According to perturbation theory (r²SCAN), Ga2Al4O9 (space group C2/c, monoclinic) (temperature: 300, bands: hse06, carriers: holes, doping: 19) has an ε_inf specified in the AMSET settings of 3.4.
According to perturbation theory (r²SCAN), NaNbO2 (space group P6_3/mmc, hexagonal) (temperature: 300, bands: hse06, carriers: holes, doping: 19) has an ε_inf specified in the AMSET settings of 7.8.